Simulation summary

With DFT-HSE06, we obtain for interstitial F in monoclinic HfO2 (space group P21/c) (in its lowest form at each charge) (remark: it may have changed its form; not checked against measurements) a strain-induced shift in formation energy under +2% in-plane biaxial strain on (001), q = -1, EF = E_VBM of -87 meV.
With DFT-HSE06, we obtain for the F_O-F_O associate in low quartz (SiO₂) (energetically preferred configuration in each charge state) (remark: it may have changed its form; not checked against measurements) a ΔE_form (+2% biaxial strain, (001) plane, q = 0) of -55 meV.
Calculations on the v_O-P_Si associate in zircon-type HfSiO₄ (energetically preferred configuration in each charge state) with DFT-HSE06 (remark: a charge isn't stable at this strain; not checked against measurements) yield a strain-induced shift in formation energy under +2% in-plane biaxial strain on (001), q = -1, EF = E_VBM of -84 meV.
Calculations on the v_O-v_O associate in ZnO (energetically preferred configuration in each charge state) with DFT-HSE06 (remark: the pair may not be bound; it may have changed its form; not checked against measurements) yield a ΔE_form (+2% biaxial strain, (001) plane, q = 0) of 250 meV.
Calculations on a Znᵢ center in zinc blende Si₀.₅Ge₀.₅ (chemically ordered alloy, most stable configuration at every charge state) with DFT-HSE06 (remark: a charge isn't stable at this strain; not checked against measurements) yield a strain-induced shift in formation energy under +2% in-plane biaxial strain on (001), q = +2, EF = E_VBM of 156 meV.
With DFT-HSE06, we obtain for the Hᵢ-Zn_Al associate in AlN (energetically preferred configuration in each charge state) (remark: a charge isn't stable at this strain; not checked against measurements) a strain-induced shift in formation energy under +2% in-plane biaxial strain on (001), q = +1, EF = E_VBM of -61 meV.
With DFT-HSE06, we obtain for the Oᵢ-Al_La associate in A-La₂O₃ (energetically preferred configuration in each charge state) (remark: the supercell may bias an open shell's anisotropy; it may have changed its form; not checked against measurements) a strain-induced shift in formation energy under +2% in-plane biaxial strain on (001), q = +1, EF = E_VBM of 321 meV.
Calculations on a Co_Ti center in hexagonal close-packed Ti with DFT-PBEsol (remark: it may have changed its form; this method missed its lab check) yield a change in defect formation energy at +2% biaxial strain in the (001) plane of 47 meV.
Calculations on the B_C-B_C associate in 4H-SiC (energetically preferred configuration in each charge state) with DFT-HSE06 (remark: it may have changed its form; not checked against measurements) yield a strain-induced shift in formation energy under +2% in-plane biaxial strain on (001), q = +1, EF = E_VBM of -195 meV.
With DFT-HSE06, we obtain for a Mn_Ga center in monoclinic ZnGaInO₄ (space group P2/m) (ordered cation arrangement, most stable geometry at each charge q) (remark: the supercell may bias an open shell's anisotropy; a charge isn't stable at this strain; not checked against measurements) a strain-induced shift in formation energy under +2% in-plane biaxial strain on (001), q = -1, EF = E_VBM of -216 meV.